Calculated properties

unmodified copper (111), ordered monolayer of the carboxylic acid C3H6O2 (R-COOH → RCOO* + ½ H2, R = ethyl); optB88-vdW on rev-vdW-DF2 geometries (remark: not checked against measurements; a small difference, which magnifies errors); ΔE_rxn per additional molecule for a coverage change from 3.64 to 4.55 nm⁻² (exothermic if negative): -1.3 eV; ΔE_rxn per additional molecule for a coverage change from 4.55 to 5.21 nm⁻² (exothermic if negative): -0.5 eV
a-SiO2 with a surface OH coverage of 4.1 per nm², inhibitor layer of 1,2,4-triazole (bound by triazole + OH* → C2H2N3* + H2O), 1.45 nm² periodic slab model; optB88-vdW//r2SCAN+rVV10 (remark: r2SCAN+rVV10 missed its lab check on layers' densities and losses; one patch of a glass that a learned potential made; the slab has a lower form; this layer may not form); stepwise reaction energy per added molecule for a coverage increase from 0 to 0.7 molecules/nm²: -0.01 eV; stepwise reaction energy per added molecule for a coverage increase from 0.7 to 1.4 molecules/nm²: 0.56 eV; stepwise reaction energy per added molecule for a coverage increase from 1.4 to 2.1 molecules/nm²: 0.22 eV; stepwise reaction energy per added molecule for a coverage increase from 2.1 to 2.8 molecules/nm²: 0.56 eV
unmodified tungsten (110), ordered monolayer of the sulfonic acid C8H18O3S (R-SO3H → RSO3* + ½ H2, R = octyl); optB88-vdW on rev-vdW-DF2 geometries (remark: not checked against measurements; a small difference, which magnifies errors); ΔE_rxn per additional molecule for a coverage change from 3.54 to 4.04 nm⁻² (exothermic if negative): -4.0 eV; ΔE_rxn per additional molecule for a coverage change from 4.04 to 4.72 nm⁻² (exothermic if negative): -4.0 eV
uncoated Cu2O(111) substrate, ordered monolayer of the sulfonic acid C18H38O3S (R-SO3H → RSO3* + H*, R = octadecyl, H* on a surface anion); BEEF-vdW on rev-vdW-DF2 geometries (remark: not checked against measurements; a non-stoichiometric surface may be more stable; a small difference, which magnifies errors; at one density or more, not every molecule is bonded to the surface; at one density or more, protons moved, so the layer isn't quite the equation's product; at one density or more, includes a rearrangement of the surface); ΔE_rxn per additional molecule for a coverage change from 3.23 to 4.84 nm⁻² (exothermic if negative): -1.0 eV
bare monoclinic HfO2(-111), ordered monolayer of the alcohol C8H18O (R-OH → RO* + H*, R = octyl, H* on a surface anion); BEEF-vdW on rev-vdW-DF2 geometries (remark: not checked against measurements; a small difference, which magnifies errors; at one density or more, protons moved, so the layer isn't quite the equation's product); ΔE_rxn per additional molecule for a coverage change from 2.29 to 4.58 nm⁻² (exothermic if negative): -1.0 eV
Ru(0001), with a quarter layer of O in hcp hollows (2×2), inhibitor layer of aniline (bound by aniline → C6H6N* + ½ H2), 1.76 nm² cell; r2SCAN+rVV10 (remark: this method missed its lab check on layers' densities and losses); stepwise reaction energy per added molecule for a coverage increase from 0 to 0.6 molecules/nm²: -1.16 eV; stepwise reaction energy per added molecule for a coverage increase from 0.6 to 1.1 molecules/nm²: -1.21 eV; stepwise reaction energy per added molecule for a coverage increase from 1.1 to 1.7 molecules/nm²: -1.18 eV; stepwise reaction energy per added molecule for a coverage increase from 1.7 to 2.3 molecules/nm²: -1.11 eV; stepwise reaction energy per added molecule for a coverage increase from 2.3 to 2.8 molecules/nm²: -1.22 eV; stepwise reaction energy per added molecule for a coverage increase from 2.8 to 3.4 molecules/nm²: -1.19 eV
hydroxylated α-Al2O3(0001) (15.3 bridging OH/nm²), ordered monolayer of the aminosilane C12H29NSi (O-H* + R-SiMe2(NMe2) → O-SiMe2R* + HNMe2, R = octyl); r2SCAN+rVV10 on rev-vdW-DF2 geometries (remark: not checked against measurements; a small difference, which magnifies errors); ΔE_rxn per additional molecule for a coverage change from 2.04 to 2.56 nm⁻² (exothermic if negative): -0.9 eV; ΔE_rxn per additional molecule for a coverage change from 2.56 to 3.41 nm⁻² (exothermic if negative): 2.4 eV
clean (100) surface of TiN, inhibitor layer of 1,2-ethanedithiol (bound by ethanedithiol → C2H5S2* + ½ H2), 1.78 nm² periodic slab model; optB88-vdW//r2SCAN+rVV10 (remark: r2SCAN+rVV10 missed its lab check on layers' densities and losses; its electronic state is in doubt); stepwise reaction energy per added molecule for a coverage increase from 3.4 to 3.9 molecules/nm²: -0.77 eV
bare Mo(110) slab, inhibitor layer of FC6H4NH2 (bound by FC6H4NH2 → C6H5NF* + ½ H2), 1.54 nm² periodic slab model; optB88-vdW//r2SCAN+rVV10 (remark: r2SCAN+rVV10 missed its lab check on layers' densities and losses); stepwise reaction energy per added molecule for a coverage increase from 0 to 0.7 molecules/nm²: -2.68 eV; stepwise reaction energy per added molecule for a coverage increase from 0.7 to 1.3 molecules/nm²: -2.51 eV; stepwise reaction energy per added molecule for a coverage increase from 1.3 to 2 molecules/nm²: -2.51 eV
non-crystalline RuO2 skin on Ru(0001) carrying 3.8 OH groups per nm² (native oxide of ruthenium, modelled), inhibitor layer of butanethiol (bound by BuSH + OH* → C4H9S* + H2O), 1.57 nm² periodic slab model; optB88-vdW//r2SCAN+rVV10 (remark: r2SCAN+rVV10 missed its lab check on layers' densities and losses; its electronic state is in doubt; one patch of a glass that a learned potential made; sensitive to the site); stepwise reaction energy per added molecule for a coverage increase from 0 to 0.6 molecules/nm²: -1.59 eV; stepwise reaction energy per added molecule for a coverage increase from 0.6 to 1.3 molecules/nm²: -1.51 eV; stepwise reaction energy per added molecule for a coverage increase from 1.3 to 1.9 molecules/nm²: -1.45 eV; stepwise reaction energy per added molecule for a coverage increase from 1.9 to 2.5 molecules/nm²: -1.01 eV; stepwise reaction energy per added molecule for a coverage increase from 2.5 to 3.2 molecules/nm²: -1.34 eV; stepwise reaction energy per added molecule for a coverage increase from 3.2 to 3.8 molecules/nm²: -0.99 eV
bare anatase TiO2(101), ordered monolayer of the sulfonic acid C4H10O3S (R-SO3H → RSO3* + H*, R = butyl, H* on a surface anion); rev-vdW-DF2 (remark: not checked against measurements; a small difference, which magnifies errors); ΔE_rxn per additional molecule for a coverage change from 2.58 to 3.45 nm⁻² (exothermic if negative): -2.0 eV; ΔE_rxn per additional molecule for a coverage change from 3.45 to 5.17 nm⁻² (exothermic if negative): -1.0 eV